Simulation summary

A surface W atom (bonded to 10 W, and to C of the adsorbate; level with the adsorbate-free surface's top heavy atom) beside intact adsorbed Ta(NMe2)5 on bare W(110) (coverage 0.88 per nm²) was studied in r²SCAN+rVV10 (remark: partly dissociated, with a bond stretched by over 18%; at best metastable, as a reacted form is lower), where its shortest bond length W-W equals 2.68 Å, its longest bond length W-W equals 3.19 Å and its bond length W-C (to the adsorbate) equals 2.63 Å.
Within rev-vdW-DF2//r²SCAN+rVV10, the reaction O-SiMe3* + Ta(NMe2)5 → O-Ta(NMe2)4* + SiMe3(NMe2) (inhibitor's displacement; following O-H* + SiMe3(NMe2) → O-SiMe3* + HNMe2; the grafted Si is bonded to one O of the surface) on α-cristobalite SiO2(101) with 4.9 single silanols per nm² (1.63 nm² cell) (remark: not checked against measurements) is found to have an adsorption energy before reaction (negative if bound) of -0.88 eV, a reaction energy (from the separated reactants to the separated products) of -0.28 eV, a reaction energy (from the separated reactants to the separated products, at the best site found) of -0.37 eV, a reaction energy (from the separated reactants to the adsorbed products, before desorption) of -0.63 eV and a desorption energy of the gaseous product of 0.35 eV.
Within transition-state theory on r²SCAN+rVV10, the etch step (*Ge)2(*GeH)Ge(SH) + HF(g) → (*Ge)2(*GeH)GeF + H2S(g) (HF replacing SH) on Ge(100)-(2×1) surface with one SH and one H per dimer (all SH on the same side of the dimer row) (Ge centre, initial d(Ge–S) = 2.27 Å, d(Ge–Ge) = 2.45, 2.46, 2.51 Å, breaking the bond initially 2.27 Å long, 1.28 nm² cell) (remark: this method missed its lab check on barriers) is found to have a log10 of the rate of crossing the barrier in s⁻¹ (from the gas at 1 Torr, per free site, 25 °C) of -7.7, a log10 of the rate of crossing the barrier in s⁻¹ (from the gas at 1 Torr, per free site, 250 °C) of -3.2, a log10 of the rate of crossing the barrier in s⁻¹ (from the gas at 1 Torr, per free site, 600 °C) of -0.7, a log10 of the rate constant of crossing the barrier in s⁻¹ (from the adsorbed state, 25 °C) of -5.9, a log10 of the rate constant of crossing the barrier in s⁻¹ (from the adsorbed state, 250 °C) of 2.0 and a log10 of the rate constant of crossing the barrier in s⁻¹ (from the adsorbed state, 600 °C) of 6.2.
The etch step (*Ge)(*Si)SiCl2 + HCl(g) → (*Ge)SiCl3 + *SiH (HCl breaking the Si-Si back bond; once the site has reacted with 1 HCl) on Si$_{0.5}$Ge$_{0.5}$(100)(2×1) with two Cl per dimer (one on each atom) (1.22 nm² slab model) was studied in HSE06-D3(BJ)//r²SCAN+rVV10 (remark: not checked against measurements; includes the strain of a crowded layer; one random arrangement of the alloy; other bonds change too), where its reaction energy (from the separated reactants to the product) equals -0.64 eV.
Within LDA on r²SCAN+rVV10 geometries, a Pca2_1 HfO$_{2}$ (100) slab in vacuum (6 cation layers) (P ∥ c, bare 1×2 slab cell, 1 Ca-for-Hf substitution(s) and 1 O vacancy per 51 Å², dopants mid-film) (remark: not checked against measurements; the doped film is only metastable; includes a rearrangement of a face) is found to have a solution energy (taking up rock-salt CaO and giving off monoclinic HfO2) of 1.127 eV per Ca and a magnitude of the change on doping in the vacuum-level step of 0.47 eV.
MoO$_{2}$Cl$_{2}$* on m-ZrO$_{2}$(001) fluorinated with 7.5 bridging F per nm² (undissociated, 0.93 molecules/nm²) was studied in r²SCAN+rVV10, where its deformation energy of the surface equals 1.29 eV, its deformation energy of the adsorbate equals 2.00 eV, its interaction energy of the deformed adsorbate and surface equals -5.35 eV, its nonlocal dispersion term of the adsorption energy equals -0.49 eV, its zero-point energy change on adsorption equals 0.04 eV and its highest harmonic wavenumber of the adsorbate equals 1043 cm-1.
the second transition state in the aqueous cleavage of the Si-O bond of SiF3-OZr(OH)3 (a cluster model of a silicate of Zr) by water (3 further explicit waters, in pure water, associative path; at this point: 2 H transfers) was studied in ωB97M-V/SMD//B3LYP-D4, where its Si-O Wiberg bond order (bond to the leaving group) equals 0.70, its intrinsic atomic orbital charge on the central Si equals 1.98 e and its intrinsic atomic orbital charge on the leaving O equals -0.96 e.
Ti on Hf's site next to a vacancy of O in HfSiO4 [I41/amd] (charge -2, spin 1, about Cs symmetry, nucleus: Ti with 6 O at 2.21 to 2.55 Å, part of the defect and with the most spin) was studied in HSE06 (remark: not checked against measurements), where its quadrupole coupling eQVzz/h of ⁴⁷Ti equals -18.6 MHz and its field-gradient asymmetry η equals 0.82.
Within rev-vdW-DF2, the band of the Si-N stretch of NH2 bonded to Si (mixed with the motion of the slab's own bonds; 6 modes per cell) at the reacting site before the step N-MoF5* + N2H4 → N-MoF4(NHNH2)* + HF (earlier: MoF6 binds at N-H and loses F as HF; one surface proton had also moved) on β-Si$_{3}$N$_{4}$(0001) surface terminated with 6.0 NH$_{2}$ and 6.0 NH per nm² (A$_{cell}$ = 1.5 nm²) (remark: such values missed their lab check in r2SCAN+rVV10; less sure, as it couples to atoms that were held) is found to have a harmonic wavenumber (intensity-weighted mean) of 844 cm-1.
Within PBEsol on HSE06 geometries, Mn on Ga's site next to S on N's site in wurtzite GaN [P63mc] (charge 0, spin 5/2, about Cs symmetry, nucleus: Mn with 3 N at 2.02 to 2.03 Å and 1 S at 2.33 Å, part of the defect and with the most spin) is found to have a net spin on the atom (in its Voronoi cell) of 4.257 electrons.
Within PBEsol on HSE06 geometries, substitutional Au next to substitutional Ge in silicon-I (charge 0, spin 3/2, about C3v symmetry, nucleus: Au with 3 Si at 2.42 Å and 1 Ge at 2.52 Å, part of the defect and with the most spin) (remark: the ground state is unsure) is found to have a net spin on the atom (in its Voronoi cell) of 0.454 electrons.
Within DD-PBE0 on HSE06 geometries, substitutional vanadium in cubic diamond (carbon) (charge 0, spin 1/2, about D2d symmetry, nucleus: V with 12 C at 1.81 to 2.58 Å, part of the defect and with the most spin) is found to have a net spin on the atom (in its Voronoi cell) of 0.892 electrons.
Within LAK on r²SCAN geometries, substitutionally Hf-doped MgZnO$_{2}$ (Pmc21), Hf_Mg on 3.12% of the Mg sites, 6.6×10²⁰ cm⁻³ (ordered alloy, periodically repeated neutral dopants, lattice constants fixed at the undoped r2SCAN values, no SOC) (remark: not checked against measurements) is found to have a band velocity relative to the undoped band's (corrected for the array's band folding, at the Fermi surface) of 1, a spectral weight kept by the unfolded band (at the Fermi surface) of 95 %, a share of the band on Hf (at the Fermi surface) of 1.1 % and a share of the band on the replaced atom before doping (at the Fermi surface) of 0.3 %.
a single Zn adatom on bare AlN(10-10) was studied in transition-state theory on rev-vdW-DF2 with r²SCAN+rVV10's prefactor (remark: the same calculation in r2SCAN+rVV10 missed its lab check on barriers), where its rate per path of hopping in the second easiest direction (25 °C) equals 3300 s⁻¹, its rate per path of hopping in the second easiest direction (100 °C) equals 320000 s⁻¹, its rate per path of hopping in the second easiest direction (250 °C) equals 5.9e+07 s⁻¹ and its rate per path of hopping in the second easiest direction (400 °C) equals 1.1e+09 s⁻¹.
Within PBEsol on r²SCAN+rVV10 geometries, a shorted metal-ferroelectric-metal structure of Pca2_1 Hf$_{0.5}$Zr$_{0.5}$O$_{2}$(111) with Ru(0001) as top and bottom electrodes (6 cation planes, ordered alloy, hcp Ru strained to fit the film, single-domain abrupt model, P vs cubic fluorite, top-interface electrode layer of Al instead of Ru, P↑ toward the top) (remark: the same calculation in HSE06 missed its lab check) is found to have an electron barrier (interface that the polarization points away from) of 1.47 eV, an electron barrier (interface that the polarization points toward) of 1.15 eV, a hole barrier (interface that the polarization points away from) of 2.54 eV and a hole barrier (interface that the polarization points toward) of 2.86 eV.
Within HSE06, Au migration by the interstitial mechanism in anatase TiO2 [I41/amd] (path: the lowest for long-range travel, charge +3) (remark: not checked against measurements) is found to have a migration barrier of 1.88 eV, a migration volume (positive if pressure raises the barrier) of 3.2 Å³, a slope of the migration barrier with tensile biaxial strain in the (001) plane of 21 meV/%, a slope of the migration barrier with tensile strain under uniaxial stress along [100] (minimum over orientations) of -82 meV/% and a slope of the migration barrier with tensile strain under uniaxial stress along [100] (maximum over orientations) of 99 meV/%.
Within harmonic transition-state theory on RPBE//rev-vdW-DF2, Ir(COD)(Cp)(ads) → Ir(cyclo[CCHCHCHCH])(COD)(ads) + H(ads) on Ir(100) (cod: 1,5-cyclooctadiene) (remark: an adsorbate's ring lies on the surface, and has nearly left its metal) is found to have a log10 of the backward rate constant in s⁻¹ (300 °C, per site at unit coverages) of -14.1.
a single interstitial La atom in a-SiO$_{2}$ (charge state q = +1, arithmetic mean over cells) was studied in r²SCAN (remark: a learned potential made the glass; an electronic state is unsure; a saddle is unconfirmed), where its strain energy of the glass (at the transition state of migration) equals 7.45 eV.
Within DD-PBE0 on HSE06 geometries, an oxygen divacancy in beta-gallium oxide [C2/m] (charge +1, spin 1/2, on the O site with 3 Ga at a mean 1.91 Å and the O site with 3 Ga at a mean 1.87 Å, about C1 symmetry, nucleus: Ga with 5 O at 1.90 to 2.03 Å, 3.57 Å from the atom with the most spin) (remark: this charge is never the stable one) is found to have a quadrupole coupling eQVzz/h of ⁶⁹Ga of 30.2 MHz and a net spin on the atom (in its Voronoi cell) of 0.094 electrons.
Within rev-vdW-DF2, the reaction Ru(cymene)(tmm)* → Ru(tmm)* + cymene* on Ru(0001) precovered with 10.1 H per nm² (1.59 nm² cell, cymene: p-cymene, tmm: trimethylenemethane) (remark: this method missed its lab check on clean surfaces' barriers; the search may have missed a lower arrangement of the layer; DFT didn't follow the whole path; the clean surface's value is doubtful) is found to have an energy of the transition state less that on the clean surface, both relative to the gas of 0.62 eV.
A Zn atom (bonded to 4 O and 1 H; to 4 O without the defect; 1.79 Å from the defect) at interstitial H (charge -1; as H on metal; nearest metals Zn at 1.6 Å, Zn at 1.8 Å, Ga at 3.1 Å, Ga at 3.1 Å and Zn at 3.3 Å) in amorphous Ga-Zn mixed oxide with a molar Ga-to-Zn ratio of 1:1 was studied in r²SCAN (remark: such values missed their lab check; a learned potential made the glass; usually not the lowest form at this charge), where its quadrupole coupling C_Q of ⁶⁷Zn equals 4.7 MHz and its field-gradient asymmetry η equals 0.60.
Within HSE06, Ge on Si's site near the interface of SiO2 on Si0.75Ge0.25(001) strained to Si (d = 3.0 Å from interface 1 into a-SiO$_{2}$, local coordination 4 × O) (remark: one site in one model; shallow levels aren't counted) is found to have a stable charge across the gap of Si0.75Ge0.25 of 0.00 e.
TaC (tantalum carbide) [Fm$\bar{3}$m] (pure shear stress on the (110) plane in the [1$\bar{1}$0] direction) was studied in r²SCAN (remark: past the first instability in r2SCAN), where its strain energy (at 24.5% shear strain) equals 463.4 meV/atom.
Within r²SCAN+rVV10, the reaction AlCl3(g) → AlCl2* + Cl* (dissociative adsorption) at the two atoms of one dimer (bare Si and bare Si) on otherwise H-covered 3C-SiC(001)-2×1 (1.52 nm² cell) (remark: not checked against measurements) is found to have a reaction energy (from the separated reactants to the product) of -2.90 eV.